Computed values

r2SCAN gives a Ga atom (bonded to 4 O; to 5 O without the defect; 2.00 Å from the defect) at an O vacancy (charge +2; the missing O was bonded to 1 In, 1 Ga and 1 Zn; nearest metals Zn at 1.8 Å, Ga at 2.0 Å, In at 2.6 Å, In at 3.3 Å and In at 3.4 Å) in amorphous In-Ga-Zn oxide (In:Ga:Zn = 3:1:2) (remark: not checked against measurements; a learned potential made the glass; the structure isn't a minimum in HSE06; without the cell's charged background, about 0.2 eV higher per unit of positive charge; with the core hole its sign may differ) an initial-state Ga 1s binding-energy shift (relative to its element's mean in the defect-free film) of 0.32 eV and an initial-state Ga 1s binding-energy shift (relative to the same atom without the defect) of 0.24 eV.